{"compound": "CdY", "space_group": "#221", "method": "r²SCAN", "D(E) averaged from about 0.2 eV below to about 0.2 eV above EF [states/eV per atom]": 0.846, "average electron speed at the Fermi level [10⁵ m/s]": 4.265, "shear modulus (VRH average) [GPa]": 32.23, "aggregate Young's modulus Y (VRH) [GPa]": 82.45, "C11 [GPa]": 85.76, "C12 [GPa]": 50.49}